First-principles data

At the vdW-DF-cx level, AuMoTa (Cmmm) (remark: doubtful: the cell and its end members may not have kept one structure) shows an energy of mixing ΔE_mix (reference states: Ta2Au and Mo2Au, both in space group Fmmm) of -82.70 meV/atom.

According to HSE06, Au2MoTa3 (Amm2) (remark: doubtful: the cell and its end members may not have kept one structure) has an energy of mixing ΔE_mix (reference states: Ta2Au and Mo2Au, both in space group Fmmm) of -45.81 meV/atom.